amorphous Zr34Si26Hf23Ba17 oxynitride with 29% N by r2SCAN with HSE06's shift (remark: a learned potential made the glass) => theoretical Tauc gap 3.87 eV, refractive index at 633 nm 2.121